DFT results

2H-aluminum nitride, nitrogen–hydrogen complex (N_i–H_i), charge +1, spin 1/2, about C1 symmetry, nucleus: Al with 4 N at 1.84 to 1.93 Å, 2.73 Å from the atom with the most spin | hybrid DFT (HSE06) (remark: the isotropic part lacks core polarization) | principal ²⁷Al hyperfine value (smallest in size) 28.5 MHz | principal ²⁷Al hyperfine value (middle in size) 28.6 MHz | principal ²⁷Al hyperfine value (largest in size) 46.0 MHz
gas-phase reaction Sb(iBu)Cl2 → SbCl2 + iBu | ωB97M-V//PBE0-D3(BJ) | bond dissociation enthalpy at 298 K 239.1 kJ/mol | Gibbs energy of reaction at 298 K and 1 bar 183 kJ/mol | Gibbs energy of reaction at 500 K and 1 bar 143 kJ/mol | Gibbs energy of reaction at 700 K and 1 bar 102 kJ/mol
gas-phase dissociation TeMeBr → TeMe + Br | CCSD(T)//ωB97X-D3(BJ) (remark: not checked against measurements) | bond dissociation energy at 0 K 2.11 eV
amorphous In-Ga-Zn-O (In:Ga:Zn = 2:1:1), O atom (neighbours In at 2.07 Å (which has 5 O), In at 2.12 Å (6 O), In at 2.15 Å (6 O)), defect-free, quenched sample 1, 1 eV broadening, energy scale calibrated to ZnO's measured peak | LAK with a full core hole on r2SCAN geometries (remark: such values missed their lab check; a learned potential made the glass) | onset of the O K-edge absorption (where the cross-section reaches 0.25 Mb) 530.77 eV | centroid of the O K-edge absorption (over 528 to 548 eV) 538.29 eV | peak energy of the O K-edge absorption (1st of 5 peaks) 532.9 eV | peak energy of the O K-edge absorption (2nd of 5 peaks) 535.1 eV | peak energy of the O K-edge absorption (3rd of 5 peaks) 539.6 eV | peak energy of the O K-edge absorption (4th of 5 peaks) 542.0 eV
β-Si3N4(0001) with 6.0 × 10¹⁴ NH2/cm² and 6.0 × 10¹⁴ NH/cm², etch step (*N)2(*NH)SiF + H2O(g) → (*N)2SiF(OH)···*NH2 (H2O adding across the Si-N back bond (to *NH); biaxially strained by +2%), 1.56 nm² cell | r2SCAN+rVV10 | Si-O distance at the transition state (a bond that the reaction forms) 1.91 Å | N-H distance at the transition state (a bond that the reaction forms) 1.31 Å | O-H distance at the transition state (a bond that the reaction breaks) 1.16 Å | lower bound on the transition state's imaginary frequency 977 cm-1
diamond cubic silicon in Fd-3m, tin-vacancy complex (V_Si–Sn_Si), charge +1, spin 1/2, about C2h symmetry, nucleus: Si with 3 Si at 2.34 to 2.39 Å and 1 Sn at 2.89 Å, 3.86 Å from the atom with the most spin, mean of 4 alike | hybrid DFT (HSE06) (remark: sensitive to the k-mesh) | net spin on the atom (in its Voronoi cell) 0.053 electrons | net s spin on the atom (in its PAW sphere) 0.004 electrons | net p spin on the atom (in its PAW sphere) 0.019 electrons
beta-Ga2O3 (010) (clean surface), surface Ga atom (bonded to 4 O; 0.4 Å below the surface's top heavy atom; one of 4 alike) | r2SCAN ΔSCF on r2SCAN+rVV10 geometries (remark: its lab check passed, but had no case like this; the surface is metastable, as it has a lower form) | core-level Ga 2p3/2 binding-energy shift (relative to the substrate's own line) 0.20 eV | initial-state part of the Ga 2p3/2 shift (relative to the substrate's own line) 0.18 eV | final-state (screening) part of the Ga 2p3/2 shift (relative to the substrate's own line) 0.02 eV
C54-titanium disilicide, diffusion of titanium-site vanadium via titanium vacancies, path: the lowest for long-range travel along one line | RPBE (remark: a rival form or path lies close; not checked against measurements) | lowest principal value of the saddle's elastic dipole less the ground state's orientation average (positive if it expands the crystal) 3.3 eV | middle principal value of the saddle's elastic dipole less the ground state's orientation average (positive if it expands the crystal) 9.1 eV | highest principal value of the saddle's elastic dipole less the ground state's orientation average (positive if it expands the crystal) 16.6 eV
amorphous In-Ga-Zn oxide (In:Ga:Zn = 3:1:2), O atom (bonded to 2 In, 1 Ga and 1 Zn at 1.82 to 2.31 Å), defect-free, quenched sample 5 | DFT (r2SCAN) (remark: such values missed their lab check; a learned potential made the glass) | quadrupole coupling C_Q of ¹⁷O 2.96 MHz | field-gradient asymmetry η 0.55
zinc-blende boron arsenide, nickel on the boron site, charge -1, 2 unpaired electrons, no free-carrier scattering, 1e20 defects/cm³ | r2SCAN + T-matrix and Boltzmann transport (remark: this method missed its lab check on dopants that give free carriers; leaves out scattering by the defect's spin or reorientation) | lattice thermal conductivity at 300 K (with only the defect's mass change) 304 W/(m K) | lattice thermal conductivity at 300 K (with only the defect's force-constant change) 100 W/(m K)
bare Ir(111) slab, C atom (in C4O4W; bonded to O and W, and to Ir of the surface) of reacted W(CO)6 (split into C4O4W (on Ir) and 2 × CO (on Ir)), coverage 0.98 per nm² | r2SCAN+rVV10 (remark: other products may be lower) | bond length C-O 1.18 Å | bond length C-W 2.21 Å | bond length C-Ir (to the surface) 1.99 Å | height above the adsorbate-free surface's top heavy atom 2.2 Å
wurtzite Al0.67Sc0.33N with Zn on 4.17% of the cation sites and O on 4.17% of the anion sites, stress-free, one quasi-random Al30Sc16Zn2N46O2 cell | DFT (LDA) (remark: the same calculation in r2SCAN+rVV10 missed its lab check) | electromechanical coupling kt² 31.1 %
Co (cobalt) in Fm-3m, unsupported (111) film with a thickness of 0.2 nm, made, 1 atomic layer, 300 K, current along [1-21] | RPBE on rescaled PBEsol geometries (remark: not checked against measurements) | ballistic conductance per width (Fermi level shifted by -0.2 eV) 7.11 G₀/nm | ballistic conductance per width (Fermi level shifted by -0.1 eV) 7.31 G₀/nm | ballistic conductance per width (Fermi level shifted by +0.1 eV) 8.05 G₀/nm | ballistic conductance per width (Fermi level shifted by +0.2 eV) 7.99 G₀/nm
gas-phase ion-pair formation e⁻ + ZnCl2(py) → ZnCl(py)⁺ + Cl⁻ + e⁻, py: pyridine | PBE0-D3(BJ)//ωB97X-D3(BJ) (remark: not checked against measurements) | thermochemical threshold energy at 0 K 6.78 eV
Σ59 (553)[1-10] symmetric tilt grain boundary in rock-salt TaC | DFT (PBEsol) (remark: not checked against measurements) | work of separation 5.77 J/m²
amorphous HfO2 with 6.7 OH per nm², reaction O-H* + HfCp(NMe2)3 → O-Hf(C5H5)(NMe2)2* + HNMe2 (HfCp(NMe2)3 = (cyclopentadienyl)tris(dimethylamido)hafnium) at a full inhibitor layer of aniline (bound by aniline + OH* → C6H6N* + H2O; 4.2 per nm²), 1.19 nm² cell | rev-vdW-DF2//r2SCAN+rVV10 (remark: not checked against measurements; a spectator ligand has slipped on or left its metal; a surface atom is drawn up, over an unknown barrier; one patch of a glass that a learned potential made) | reaction energy (from the separated reactants to the adsorbed products) 1.01 eV